{"formula": "Ag3 Bi1 Te4", "sg": "C2/m, #12", "case": "sulfur replacing tellurium (STe) (next to 4 Ag and 2 Bi), 1/12 substitution", "xc": "r²SCAN", "energy of substitution [eV]": -0.02}
{"formula": "ScMnSi", "sg": "P4/nmm", "xc": "MACE-MPA-0 (machine-learned potential)", "atomic volume [A^3/atom]": 16.1}
{"formula": "Ag1 Cu2 Mg1", "sg": "I4/mmm, #139", "case": "(100) slab, 5.8-Å-thick slab", "xc": "DFT-LDA", "near-Fermi-level density of states (DOS, window half-width ≈ 0.2 eV) [states/eV per atom]": 0.337}
{"formula": "F1 Mn1 O3 Sr2", "sg": "P4/nmm, #129", "case": "(100) slab, 3.8-Å-thick slab", "xc": "GGA-PBEsol", "remark": "not the ground state", "highest spin magnetic moment among all atomic sites [μB]": 3.106}
{"formula": "Al1 Co1 Ga4", "sg": "I4/mcm, #140", "case": "neutral aluminum-on-cobalt antisite (AlCo), relative to the pure elements, supercell of 24 atoms", "xc": "SOGGA11", "remark": "doubtful: it includes the strain energy of another functional's geometry", "defect formation enthalpy ΔHf [eV]": 2.43}
{"formula": "Pt2TeSCl4", "sg": "P1", "xc": "HSE", "computed band gap [eV]": 2.35}
{"formula": "C1 Mn4", "sg": "Pm-3m, #221", "case": "neutral vacant manganese site (VMn) (14-fold site), C-rich case, periodic cell with 40 atoms", "xc": "r²SCAN+rVV10", "defect formation enthalpy ΔHf [eV]": 2.02}
{"formula": "Sr2AuIn3", "sg": "Cm", "xc": "r²SCAN", "lattice parameter a [Å]": 11.61, "unit-cell parameter b [Å]": 4.901, "c-axis lattice parameter [Å]": 7.962}
{"formula": "ZrSiO4", "sg": "I41/amd", "case": "Pd substituting for Si, 1 in 6", "xc": "mBEEF", "energy of substitution [eV]": 10.72}
{"formula": "Mg15 Sb1", "sg": "P-6m2, #187", "case": "neutral argon interstitial (Ar_i), Sb-rich case, periodic cell with 48 atoms", "xc": "GGA-PBEsol", "defect formation enthalpy ΔHf [eV]": 4.16}
{"formula": "wolframite-type scandium tantalate", "sg": "P2/c, #13", "case": "hafnium replacing tantalum (HfTa), 1/4 substitution", "xc": "r²SCAN+rVV10", "total spin moment ms of the cell [μB]": 1, "highest spin magnetic moment among all atomic sites [μB]": 0.159}
{"formula": "Hg2 S3 Te2 Zn3", "sg": "Cm, #8", "xc": "Stillinger-Weber (force field)", "bulk elastic modulus [GPa]": 74}